Simulation summary

Task: estimate the rev-vdW-DF2 result for CF3COOH adsorbed on bare β-Mo2N(001) (coverage 0.69 per nm², intact) (remark: the same calculation in r2SCAN+rVV10 missed its lab check; the surface is metastable, as it has a lower form).
Answer: adsorption energy (negative if bound) -2.17 eV

Q: What does r2SCAN with semicore states give for an In atom (bonded to 6 O at 2.03 to 2.31 Å) in amorphous In-Ga-O with In:Ga = 1:1 (defect-free, quenched sample 3) (remark: such values missed their lab check, which had only other elements; a learned potential made the glass)?
A: The quadrupole coupling C_Q of ¹¹⁵In is -240 MHz.

Task: estimate the transition-state theory on rev-vdW-DF2//r2SCAN+rVV10 result for the reaction O-H* + Ru(cymene)(chd) → O-Ru(chd)(cymene·H)* (Ru(cymene)(chd) = (1,3-cyclohexadiene)(p-cymene)ruthenium) at a full inhibitor layer of bis(dimethylamino)dimethylsilane (bound by SiMe2(NMe2)2 + H* → SiC4H12N* + C2H7N; 2.1 per nm²), less one molecule per cell, on amorphous SiO2 with 4.1 OH per nm² (1.45 nm² cell, gas at 10 Pa) (remark: not checked against measurements; one patch of a glass that a learned potential made; the reference layer relaxed to a lower form; the slab has a lower form; with estimated vibrations).
Answer: log10 of the rate constant of the reaction from the adsorbed state in s⁻¹ (250 °C) -4.9

Task: estimate the PBE0-D3(BJ)//ωB97X-D3(BJ) result for the gas-phase dissociative electron attachment e⁻ + RhCp(CO)(N2) → RhCp(CO)⁻ + N2 (remark: not checked against measurements).
Answer: thermochemical threshold energy at 0 K -0.35 eV

Task: estimate the r2SCAN result for an O atom (bonded to 3 In and 1 Zn; to 2 In and 2 Zn without the defect; 3.03 Å from the defect) at an O vacancy holding one H (charge -1; as H on metal; the missing O was bonded to 2 In and 1 Zn; nearest metals In at 1.6 Å, In at 1.8 Å, Zn at 2.2 Å, Zn at 2.6 Å and In at 3.4 Å) in amorphous InGaZnO₄ with a low mass density of 5.24 g cm⁻³ (remark: such values missed their lab check; a learned potential made the glass; metals trap two of the electrons, and in HSE06 such forms are almost never as stable as charge +1).
Answer: quadrupole coupling C_Q of ¹⁷O 2.18 MHz and field-gradient asymmetry η 0.70

Q: What does HSE06 give for a substitutional Fe impurity at the In site in zinc-blende InAs?
A: The distance from the Fe atom to its nearest neighbour, As (charge 0) is 2.46 Å, the displacement of the Fe atom from the lattice site (charge 0) is 0.04 Å, the distance from the Fe atom to its nearest neighbour, As (charge -1) is 2.49 Å and the displacement of the Fe atom from the lattice site (charge -1) is 0.06 Å.

Q: What does r2SCAN give for an O atom (bonded to 3 In and 1 Ga; 2.61 Å from the defect) at interstitial H (charge -1; as H on metal; nearest metals In at 1.9 Å, In at 1.9 Å, Ga at 2.5 Å, Ga at 2.6 Å and In at 3.2 Å) in amorphous In-Ga-O with In:Ga = 2:1 (remark: such values missed their lab check; a learned potential made the glass; usually not the lowest form at this charge; includes a lasting rearrangement of the glass)?
A: The quadrupole coupling C_Q of ¹⁷O is -2.69 MHz and the field-gradient asymmetry η is 0.88.

Task: estimate the ωB97M-V//ωB97X-D3(BJ) result for gaseous Ta(SiH3)F4 (name: tetrafluoro(silyl)tantalum).
Answer: Si 3p share of the orbital emptied by vertical ionization 43 %, Ta 5d share of the orbital emptied by vertical ionization 25 %, H 1s share of the orbital emptied by vertical ionization 10 %, Ta 6s share of the orbital emptied by vertical ionization 8 %, F 2p share of the orbital emptied by vertical ionization 7 % and share of the orbital emptied by vertical ionization that lies outside the free atoms' occupied shells 6 %

Q: What does HSE06 on r2SCAN geometries give for an extra Li atom in amorphous CaMgSi2O6 (charge +1, Fermi level at mid-gap, mean over cells' lowest sites) (remark: not checked against measurements; a learned potential made the glass)?
A: The solution energy (against a free Li atom) is -3.84 eV.

Q: What does PBE0-D3(BJ)//ωB97X-D3(BJ) give for the gas-phase dissociative ionization e⁻ + NMe2Pr → CH3NCH2CH2CH3⁺ (rearranged) + CH3 + 2 e⁻ (parent molecule: N,N-dimethylpropylamine)?
A: The thermochemical threshold energy at 0 K is 8.28 eV.

Q: What does PBEsol on r2SCAN+rVV10 geometries give for a freestanding (111)-oriented nonpolar Pbcn ZrO₂ thin film with a thickness of 5 cation layers (indexed on a 5.0 × 5.6 × 5.2 Å cell, with 2 × (O replaced by NH) on each face per 48 Å² cell) (remark: not checked against measurements)?
A: The energy of the crystal that it was cut from relative to the bulk monoclinic (P21/c) phase is 159.5 meV per cation.

Task: estimate the HSE06-D3(BJ)//r2SCAN+rVV10 result for the etch step (*Ge)SiF3 + *Ge-F → *Ge + *Ge + SiF4(g) (SiF4 leaving, with a neighbour's F; once the site has reacted with 2 F2; Ge in place of two of the site's Si neighbours) on Si(100)-(2×1) slab fully F-capped at the dimers, one F per dimer atom (1.18 nm² cell) (remark: r2SCAN+rVV10 missed its lab check on barriers).
Answer: activation barrier 0.62 eV and reverse barrier (from the adsorbed products) 1.19 eV

Task: estimate the HSE06 result for Ru migration by the interstitial mechanism in bixbyite In2O3 in Ia-3 (path: the lowest for long-range travel, charge +2) (remark: a change of spin could lower the barrier; the supercell may bias an open shell's anisotropy; not checked against measurements).
Answer: lowest principal value of the saddle's elastic dipole less the ground state's orientation average (positive if it expands the crystal) 3.1 eV, middle principal value of the saddle's elastic dipole less the ground state's orientation average (positive if it expands the crystal) 12.1 eV and highest principal value of the saddle's elastic dipole less the ground state's orientation average (positive if it expands the crystal) 15.5 eV

Task: estimate the r2SCAN+rVV10//rev-vdW-DF2 result for the reaction Ti(N(CH3)2)2(HCl)NCl* → Ti(N(CH3)2)2NCl* + HCl* on N/Ti-terminated TiN(100) (remark: the same calculation in rev-vdW-DF2 missed its lab check; the barrier may be far too high, as the path may not begin at the reactant's lowest pose; a reactant or product has no intact minimum).
Answer: activation barrier from the adsorbed reactant 0.92 eV

Task: estimate the PBEsol on HSE06 geometries result for a substitutional Cu impurity at the Zn site complexed with a substitutional N impurity at the O site in B4 ZnO (charge +2, spin 1, about Cs symmetry, nucleus: Zn with 4 O at 1.92 to 2.11 Å, 2.72 Å from the atom with the most spin, mean of 2 alike) (remark: the isotropic part lacks core polarization).
Answer: isotropic ⁶⁷Zn hyperfine coupling a 2.89 MHz and axial ⁶⁷Zn hyperfine coupling b (A∥ = a + 2b) 0.92 MHz

Task: estimate the LAK ΔSCF on r2SCAN geometries result for a Ga atom (neighbours O at 1.80, 1.83, 1.85 and 1.86 Å; nearest metal Ga at 2.80 Å; 2.16 Å from the defect) at an O vacancy (charge +2; the missing O was bonded to 4 Ga; nearest metals Ga at 2.2 Å, Ga at 2.2 Å, Ga at 2.5 Å, Ga at 2.7 Å and Ga at 3.5 Å) in amorphous In-Ga-O with In:Ga = 1:5 (remark: not checked against measurements; a learned potential made the glass; without the cell's charged background, about 0.2 eV higher per unit of positive charge).
Answer: core-level Ga 2p binding-energy shift (relative to its element's mean in the defect-free film) 0.04 eV